Calculated properties

1. GaN(101̄0) whose top Ga and N atoms carry one OH and one H respectively, after Cl has displaced 2.0 OH per nm², 0.99 nm² supercell: r2SCAN+rVV10 shift of the vacuum level from the unmodified surface, relative to the potential deep in the slab 0.52 eV